a-InGaZnO4 (cooling rate 270 K/ps), O atom (bonded to 1 In, 1 Ga and 1 Zn; 3.40 Å from the defect) at interstitial H (charge -1; as a hydroxyl; nearest metals Ga at 2.2 Å, Ga at 2.3 Å, Ga at 2.6 Å, Zn at 2.7 Å and Ga at 2.8 Å) | LAK on r2SCAN geometries (remark: such values missed their lab check; a learned potential made the glass; metals trap two of the electrons, and in HSE06 such forms are almost never as stable as charge +1; includes a lasting rearrangement of the glass) | C_Q (e²qQ/h) of ¹⁷O 4.72 MHz